Sn<sub>2</sub>NCl (R-3m, rhombohedral) | DFT (PBE) | density: 5.697 g/cm³ | mean distance to the nearest neighbour: 2.657 Å | lattice constant a: 3.606 Å | lattice constant c: 22.27 Å | mean distance from the Sn site to its 3 nearest neighbours: 2.503 Å
Pb<sub>2</sub>HfSnO<sub>6</sub> (P4/mmm, tetragonal) | DFT (PBEsol) | density: 9.754 g/cm³ | mean distance to the nearest neighbour: 2.206 Å | lattice constant a: 4.110 Å | lattice constant c: 8.141 Å | mean distance from the Hf site to its 6 nearest neighbours: 2.056 Å
Co2Si-type dinickel germanide | DFT (PBEsol) | density: 9.183 g/cm³ | mean distance to the nearest neighbour: 2.361 Å | lattice constant a: 5.039 Å | lattice constant b: 3.794 Å | lattice constant c: 7.189 Å | mean distance from the Ni site to its 13 nearest neighbours: 2.584 Å
InB4N5 (R3m) | DFT (PBEsol) | density: 5.049 g/cm³ | mean distance to the nearest neighbour: 1.637 Å | lattice constant a: 2.603 Å | lattice constant c: 38.37 Å